Within r²SCAN, AuF6Ru (R-3, no. 148) is found to have a total magnetic moment per atom of 0.38 μB per atom.
Ba4Mn3O12Pu (C2/m, no. 12) was studied in r2SCAN+U, where its unsigned on-site spin magnetic moment (Mn, w/ SOC) equals 2.56 μB and its unsigned on-site spin magnetic moment (Pu, w/ SOC) equals 3.27 μB.